[r2SCAN+U] CoFe3In3SnO12 (P63mc): V/N = 11.9 Å³ per atom
[r2SCAN meta-GGA] PdZrO₃ (C2): V/N = 12.1 Å³ per atom
[r2SCAN meta-GGA] chalcopyrite MgSnP₂: V/N = 25.0 Å³ per atom
[r2SCAN+rVV10] MgPdSb₂Te₂ (P2₁), no spin: V/N = 25.9 Å³ per atom
[r2SCAN+U] GaTiO₃ (Cmcm): V/N = 10.7 Å³ per atom
[r2SCAN meta-GGA] ordered Ta₂.₅Nb₀.₅C₂ (C2/m): V/N = 12.9 Å³ per atom
[r2SCAN meta-GGA] BaV₃NS₄ (C2/m): V/N = 19.0 Å³ per atom
[r2SCAN meta-GGA] Sn5Ge4 (R-3m): V/N = 29.5 Å³ per atom
[HSE06 hybrid DFT] V₅Tc₅O₂₄ (P2₁2₁2): V/N = 15.6 Å³ per atom
[r2SCAN meta-GGA] Sn₅Si (Imm2): V/N = 32.5 Å³ per atom
[r2SCAN meta-GGA] Nb₂V₅Cu₃ (Pmm2): V/N = 13.9 Å³ per atom
[r2SCAN+rVV10] SnP2S7 (P2/c): V/N = 24.9 Å³ per atom
[r2SCAN+rVV10] ScInHfS₅ (P1̄): V/N = 22.3 Å³ per atom
[r2SCAN meta-GGA] TiCo₂Zn (I4/mmm): V/N = 12.2 Å³ per atom
[r2SCAN meta-GGA] ZnBe₂Si₃N₆ (Cm): V/N = 9.0 Å³ per atom
[MS2] HfTaNb2S2 (P4mm): V/N = 17.6 Å³ per atom